Q: What does r2SCAN give for CsPbI3 (Cmcm)?
A: The cell parameter a is 4.781 Å, the b-axis length is 15.84 Å, the unit-cell edge length c is 12.40 Å, the crystallographic density Dx is 5.096 g/cc and the nearest-neighbor distance averaged over all atoms is 3.374 Å.